| compound | functional | remark | result |
|---|---|---|---|
| a (10-14) grain boundary in Ru, second form, with C in hole 2 and its roomy atom taken out | PET-MAD (a learned potential) | - | mean segregation energy ΔE_seg per point defect -0.791 eV; grain boundary energy 1.98 J/m^2; GB excess volume 0.799 Å |
| substitutional In on Si site 1 of plane 4, with 4 Si nearest neighbors, in sample 1 of an amorphous Pt0.50Si0.50 contact to Si | a tunnelling model on r2SCAN (VASP, relaxed) | - | log10(contact resistivity in ohm-cm²) -9.36 |
| oxygen adlayer on Al(111) with the second metal layer replaced by Os | PET-MAD (a learned potential) | - | energy of adsorption of oxygen at 1/4 ML surface coverage -5.56 eV; differential O adsorption energy from 1/4 to 1/2 ML -5.62 eV; oxygen adsorption energy for the coverage step from 1/2 to 1 ML -6.36 eV; O–surface stretching frequency at 1/4 ML 395 cm⁻¹ |
| adsorbed oxygen on a single-layer Co skin on Os(0001) (slab strained by -3%) | the mean of r2SCAN and BEEF-vdW | - | energy of adsorption of oxygen at 1/4 ML surface coverage -2.97 eV; differential O adsorption energy from 1/4 to 1/2 ML -2.32 eV; oxygen adsorption energy for the coverage step from 1/2 to 1 ML -1.71 eV; energy to exchange the top two layers with adsorbed oxygen 0.29 eV atom⁻¹ |
| Be hopping along Si⁰-Si²⁺-O at a Si(001)/SiO2 interface, model A (entry 20: Si-Si 2.36 Å, Si-O-Si 139°) at +8.0% strain with charge +1 | HSE06 (VASP, on a learned potential's structure, mesh: 2) | - | reaction energy of the hop -1.03 eV; migration barrier E_m 1.58 eV |
| hop of one sulfur atom along the Si¹⁺–O–Si⁴⁺ linkage at the interface of (110)-oriented silicon with SiO2 (model C, crossing path 10, Si–O–Si angle of 135°) | DFT-HSE06 | - | E_f (relative to the atom in c-Si) 0.904 eV; reaction energy of the hop 0.269 eV; migration barrier E_m 0.873 eV |
| Ge hopping along C(for Si²⁺)-O-Si²⁺ at a Si(001)/SiO2 interface, model A (across 7: Si-O-Si 138°) at -6.0% strain | PET-MAD (a learned potential) | - | E_f (relative to the atom in c-Si) 1.47 eV; reaction energy of the hop 1.57 eV |
| Σ13(320) Mo grain boundary with S substituted at the tight site | LDA (SIESTA, on a learned potential's structure, single-ζ) | - | grain boundary specific resistivity 0.7916 fΩ m² |
| silicon migration across the 164° Si⁴⁺–O–Si⁴⁺ bridge (no. 48) in model B of SiO2 glass strained by +8.0% | PET-MAD (a learned potential) | - | reaction energy of the hop 0.011 eV; migration barrier E_m 0.269 eV |
| B for Si in plane 4 (site 1, with 4 Si as neighbours) at a contact of amorphous Ti0.50Si0.50 on Si, sample 1 | r2SCAN (VASP, unrelaxed) | - | segregation energy ΔE_seg vs. bulk -0.706 eV; electron injection barrier shift 0.643 eV |
| substitutional B on Si site 1 (2 Ge and 2 Si neighbors) in layer 4 of the a-Ti0.50(Si,Ge)0.50/Si0.5Ge0.5 interface (sample 14) | HSE06 + SOC | - | segregation energy ΔE_seg vs. bulk -0.518 eV; electron injection barrier shift 0.779 eV |
| oxygen adsorbed on Cu(111) strained by +1% | HSE06 (our DFT code) | may be unconverged | work function change at 1/4 ML 1.36 eV |